First-principles data

We ran optB86b-vdW on a neutral missing Si atom in ThCr2Si2-type SrCo2Si2 (25-atom cell, from the pure elements) (remark: doubtful: it includes the strain energy of another functional's geometry) and found that its formation energy is 3.26 eV.

We ran OFR2 on Ir substituting for Ru in Nb6MoRu in I4/mmm (1 in 4) and found that its D(E) averaged from about 0.4 eV below to about 0.4 eV above E_F is 0.720 states/eV per atom.

We ran DFT-r2SCAN on a neutral missing Zn atom in ScPdZn4 in F-43m (24-atom cell, from the pure elements) and found that its formation energy is 0.04 eV.

When a (010)-oriented W5Ag surface in Cmmm (13.9 Å film) is calculated with EAM (force field), the surface energy per unit area is 3.35 J m⁻².

When an ultrathin sheet of ZrSnS4 in C2/m (2 layers) is calculated with HISS, the m_e* is 0.69 m_e.

We ran DFT-HSE06 on a Sc substitutional on La in BaLaAlS4 in P21/m (1 in 4) and found that its calculated largest gap near E_F is 2.715 eV and its calculated HOMO-LUMO energy gap ΔE_HL is 2.715 eV.

We ran WC on a thin film exposing the (100) face of Ta4Mo (about 11 Å thick ({210} on the underlying cubic axes), with Ni for the outermost Ta) and found that its D(E) averaged from about 0.2 eV below to about 0.2 eV above E_F is 1.035 states/eV per atom.

We ran MACE-MPA-0 (machine-learned potential) on an Ir substitutional on Co in NbCo4Cu in F-43m (1 in 16) and found that its substitution energy is -0.18 eV.

When a neutral Ga-on-As antisite defect in ordered In0.75Ga0.25P0.75As0.25 in Amm2 (32-atom cell) is calculated with DFT-r2SCAN (remark: doubtful: the moment doesn't fit the electron count, so bands are partly filled on this k-mesh), the calculated largest gap near E_F is 0.400 eV and the calculated HOMO-LUMO energy gap ΔE_HL is 0.000 eV.

We ran HSEsol on a neutral missing Ge atom in Sc2RhGeSi in C2/m (30-atom cell) and found that its D(E) averaged from about 0.4 eV below to about 0.4 eV above E_F is 0.462 states/eV per atom.

We ran DFT-HSE06 on the (110) surface of Ir3PtAl4 in P4/mmm (8.2 Å film) and found that its electron work function is 5.05 eV.

When Rh substituting for Ti in Ba2TiO4 in P21/c (1 in 4) is calculated with DFT-PBEsol, the total spin moment per cell is 1 μB and the maximum site-projected spin moment is 0.431 μB.